{"formula": "H2S adsorbed on fluorinated bixbyite In2O3(111), with 10.1 F per nm²", "case": "coverage 0.56 per nm², intact", "xc": "r²SCAN+rVV10", "remark": "one of several forms of this termination; a bond of the surface opens", "sum of the net atomic Bader charges over the adsorbate [e]": 0.20, "change in vacuum level on adsorption [eV]": -0.33}
{"formula": "octafluorocyclobutane adsorbed on bare Cu2O(111)", "case": "coverage 0.81 × 10¹⁴ cm⁻², molecular state", "xc": "r²SCAN+rVV10", "remark": "the surface is metastable, as it has a lower form", "sum of the net atomic Bader charges over the adsorbate [e]": -0.07, "change in vacuum level on adsorption [eV]": -0.21}
{"formula": "adsorbed cyclo[C(C(CH)(CH2))CCHC(CH3)CHCH] on the Ru(10-15) surface", "xc": "rev-vdW-DF2", "Bader net charge Q_ads [e]": -1.17, "ΔΦ upon adsorption (1 adsorbate per 1.69 nm²) [eV]": -0.59, "highest unscaled harmonic adsorbate frequency ω_max [cm-1]": 3075}
{"formula": "Cu(100) with adsorbed SiCl4 and no other surface species or termination layer", "case": "coverage 0.99 × 10¹⁴ cm⁻², molecular state", "xc": "r²SCAN+rVV10", "remark": "at best metastable, as a reacted form is lower in r2SCAN+rVV10", "sum of the net atomic Bader charges over the adsorbate [e]": -0.05, "change in surface work function due to the adsorbate [eV]": -0.47}
{"formula": "N(CH3)2 adsorbed on Rh(111)", "xc": "rev-vdW-DF2", "Bader net charge Q_ads [e]": -0.16, "ΔΦ upon adsorption (1 adsorbate per 1.01 nm²) [eV]": -0.87, "highest unscaled harmonic adsorbate frequency ω_max [cm-1]": 2964}
{"formula": "SiH3(NMe2) adsorbed on Si(111), with one CH3 on each top Si atom", "case": "coverage 0.87 × 10¹⁴ cm⁻², molecular state", "xc": "r²SCAN+rVV10", "sum of the net atomic Bader charges over the adsorbate [e]": 0.00, "change in vacuum level on adsorption [eV]": -0.07}
{"formula": "Co(CH3NC(CH3)NCH2) adsorbed on Co/Si-terminated CoSi(100) precovered with 6.8 SiCl per nm²", "case": "supercell area of 1.17 nm²", "xc": "rev-vdW-DF2", "remark": "the layer has a lower arrangement that the search missed", "Bader net charge Q_ads [e]": -0.72, "ΔΦ (after minus before adsorption) [eV]": -0.62, "highest unscaled harmonic adsorbate frequency ω_max [cm-1]": 3064}
{"formula": "SiHMe3 adsorbed on bare AlN(10-10)", "case": "coverage 1.08 × 10¹⁴ cm⁻², molecular state", "xc": "r²SCAN+rVV10", "remark": "at best metastable, as a reacted form is lower in r2SCAN+rVV10", "sum of the net atomic Bader charges over the adsorbate [e]": -0.06, "change in vacuum level on adsorption [eV]": -1.10}
{"formula": "W(NtBu)2(NMe2)2 adsorbed on Si0.5Ge0.5(100)-(2×1), with one H on each dimer atom", "case": "coverage 0.41 × 10¹⁴ cm⁻², molecular state", "xc": "r²SCAN+rVV10", "remark": "one random arrangement of the alloy", "sum of the net atomic Bader charges over the adsorbate [e]": -0.02, "change in vacuum level on adsorption [eV]": -0.05}
{"formula": "AlMe3 adsorbed on amorphous Si2N2O with 1.7 NH2, 3.4 OH and 3.4 NH per nm²", "case": "coverage 0.85 × 10¹⁴ cm⁻², molecular state", "xc": "r²SCAN+rVV10", "remark": "one small patch, and a learned potential made the glass; the surface is metastable, as it has a lower form", "sum of the net atomic Bader charges over the adsorbate [e]": 0.05, "change in vacuum level on adsorption [eV]": 0.63}
{"formula": "SiH3 adsorbed on a (111) iridium surface already carrying 1.9 acetylacetonate groups per square nanometer", "case": "1.61 nm² cell, acac: acetylacetonate", "xc": "rev-vdW-DF2", "remark": "a bond is so stretched that an adsorbate may be little more than its pieces", "Bader net charge Q_ads [e]": 0.71, "ΔΦ (after minus before adsorption) [eV]": -0.01, "highest unscaled harmonic adsorbate frequency ω_max [cm-1]": 2087}
{"formula": "CH2C(O)O on the (111) surface of molybdenum", "xc": "rev-vdW-DF2", "Bader net charge Q_ads [e]": -1.26, "ΔΦ upon adsorption (1 adsorbate per 1.2 nm²) [eV]": 0.19, "highest unscaled harmonic adsorbate frequency ω_max [cm-1]": 2974}
{"formula": "B2H6 on an unpassivated Ge(100) wafer surface, p(2×2) with buckled dimers", "case": "coverage 0.78 × 10¹⁴ cm⁻², molecular state", "xc": "r²SCAN+rVV10", "remark": "at best metastable, as a reacted form is lower in r2SCAN+rVV10", "sum of the net atomic Bader charges over the adsorbate [e]": 0.00, "change in vacuum level on adsorption [eV]": -0.21}
{"formula": "benzotriazole adsorbed on amorphous SiO2 with 2.1 OSiMe3 and 2.1 OH per nm²", "case": "coverage 0.69 per nm², intact", "xc": "r²SCAN+rVV10", "remark": "distant slab atoms move, so it may depend on the cell's size; one small patch, and a learned potential made the glass; the surface is metastable, as it has a lower form", "sum of the net atomic Bader charges over the adsorbate [e]": 0.00, "change in vacuum level on adsorption [eV]": 0.11}
{"formula": "HfCl4/a-Al2O3 (7.2 F nm⁻²)", "case": "coverage 0.90 × 10¹⁴ cm⁻², molecular state", "xc": "r²SCAN+rVV10", "remark": "one small patch, and a learned potential made the glass; the surface is metastable, as it has a lower form; at best metastable, as a reacted form is lower in r2SCAN+rVV10", "sum of the net atomic Bader charges over the adsorbate [e]": -0.03, "change in vacuum level on adsorption [eV]": 0.56}
{"formula": "SiIOC(CH3)(CHC(CH3)(O)) adsorbed on Si-terminated PtSi(011) (axes b < a < c)", "xc": "rev-vdW-DF2", "Bader net charge Q_ads [e]": -1.02, "ΔΦ upon adsorption (1 adsorbate per 1.58 nm²) [eV]": -0.22, "highest unscaled harmonic adsorbate frequency ω_max [cm-1]": 3063}
{"formula": "adsorbed CH3C(CH2)N species on the N-terminated (10-11) facet of ε-phase TaN", "xc": "rev-vdW-DF2", "Bader net charge Q_ads [e]": -1.51, "ΔΦ upon adsorption (1 adsorbate per 1.12 nm²) [eV]": -0.07, "highest unscaled harmonic adsorbate frequency ω_max [cm-1]": 3057}
{"formula": "NH3 adsorbed on the clean NiO(100) surface", "case": "coverage 0.73 × 10¹⁴ cm⁻², molecular state", "xc": "r²SCAN+rVV10", "remark": "no Hubbard U", "sum of the net atomic Bader charges over the adsorbate [e]": 0.11, "change in vacuum level on adsorption [eV]": -0.60, "magnitude of the net Hirshfeld spin moment on the adsorbate [μB]": 0.04}
{"formula": "H2S adsorbed on bare monoclinic HfO2(-111)", "case": "coverage 0.76 per nm², intact", "xc": "r²SCAN+rVV10", "remark": "at best metastable, as a reacted form is lower in r2SCAN+rVV10", "sum of the net atomic Bader charges over the adsorbate [e]": 0.03, "change in vacuum level on adsorption [eV]": -0.13}
{"formula": "MoO2Cl2 adsorbed on chlorinated rutile TiO2(110), with 2.6 terminal Cl and 2.6 bridging Cl per nm²", "case": "coverage 0.87 per nm², intact", "xc": "r²SCAN+rVV10", "sum of the net atomic Bader charges over the adsorbate [e]": 0.03, "change in vacuum level on adsorption [eV]": -0.88}
{"formula": "SiH3SiHSiH3 adspecies on the Si termination of NiSi2(111)", "xc": "rev-vdW-DF2", "Bader net charge Q_ads [e]": 0.05, "ΔΦ upon adsorption (1 adsorbate per 1.15 nm²) [eV]": -0.09, "highest unscaled harmonic adsorbate frequency ω_max [cm-1]": 2148}
{"formula": "NH2 adspecies on the Al termination of Al3Ta(110)", "xc": "rev-vdW-DF2", "Bader net charge Q_ads [e]": -0.89, "ΔΦ upon adsorption (1 adsorbate per 1.4 nm²) [eV]": -0.25, "highest unscaled harmonic adsorbate frequency ω_max [cm-1]": 3402}
{"formula": "AlI3 adsorbed on Al-terminated θ-CuAl2(001) precovered with 15.7 Al per nm²", "case": "supercell area of 1.46 nm²", "xc": "rev-vdW-DF2", "remark": "an adsorbed state may be short-lived", "Bader net charge Q_ads [e]": -1.00, "ΔΦ (after minus before adsorption) [eV]": 0.32, "highest unscaled harmonic adsorbate frequency ω_max [cm-1]": 334}
{"formula": "atomic Ti adsorbed on Si-terminated C54-TiSi2(111) precovered with 8.8 Si per nm²", "case": "1.36 nm² cell", "xc": "rev-vdW-DF2", "Bader net charge Q_ads [e]": 1.08, "ΔΦ (after minus before adsorption) [eV]": -0.26, "highest unscaled harmonic adsorbate frequency ω_max [cm-1]": 290}
{"formula": "GaEt3 adsorbed on bare wurtzite ZnO(10-10)", "case": "coverage 0.75 per nm², intact", "xc": "r²SCAN+rVV10", "sum of the net atomic Bader charges over the adsorbate [e]": 0.16, "change in vacuum level on adsorption [eV]": -0.52}
{"formula": "CH3N(CH2)CHCHN(CH2)CH3 adsorbed on Ni-terminated δ-Ni2Si(100) (axes b < a < c)", "xc": "rev-vdW-DF2", "Bader net charge Q_ads [e]": -0.03, "ΔΦ upon adsorption (1 adsorbate per 1.05 nm²) [eV]": -1.19, "highest unscaled harmonic adsorbate frequency ω_max [cm-1]": 3088}
{"formula": "Nb(cyclo[CCHCHCHCH]) adsorbed on Si-terminated NbSi2(10-12)", "xc": "rev-vdW-DF2", "Bader net charge Q_ads [e]": -0.09, "ΔΦ upon adsorption (1 adsorbate per 1.53 nm²) [eV]": -0.54, "highest unscaled harmonic adsorbate frequency ω_max [cm-1]": 3144}
{"formula": "AlMe2Cl adsorbed on a free monolayer of h-BN", "case": "coverage 0.74 × 10¹⁴ cm⁻², molecular state", "xc": "r²SCAN+rVV10", "sum of the net atomic Bader charges over the adsorbate [e]": 0.01, "change in vacuum level on adsorption [eV]": 0.66}
{"formula": "AlEt3 adsorbed on a free monolayer of MoS2", "case": "coverage 0.72 × 10¹⁴ cm⁻², molecular state", "xc": "r²SCAN+rVV10", "sum of the net atomic Bader charges over the adsorbate [e]": 0.01, "change in vacuum level on adsorption [eV]": 0.11}
{"formula": "WF6 on an initially clean (111) surface of CoSi2, topmost layers Si-Co-Si", "case": "coverage 0.91 × 10¹⁴ cm⁻², molecular state", "xc": "r²SCAN+rVV10", "remark": "at best metastable, as a reacted form is lower in r2SCAN+rVV10", "sum of the net atomic Bader charges over the adsorbate [e]": -0.13, "change in surface work function due to the adsorbate [eV]": 0.20}
{"formula": "Ti(OiPr)4 adsorbed on TiN(111), with a full layer of NH in the places of the next N", "case": "coverage 0.68 × 10¹⁴ cm⁻², molecular state", "xc": "r²SCAN+rVV10", "remark": "an idealized termination", "sum of the net atomic Bader charges over the adsorbate [e]": -0.02, "change in surface work function due to the adsorbate [eV]": -0.25}
{"formula": "atomic Sc adsorbed on Al/Sc-terminated Al3Sc(111)", "xc": "rev-vdW-DF2", "Bader net charge Q_ads [e]": 0.86, "ΔΦ upon adsorption (1 adsorbate per 1.16 nm²) [eV]": -0.81, "highest unscaled harmonic adsorbate frequency ω_max [cm-1]": 213}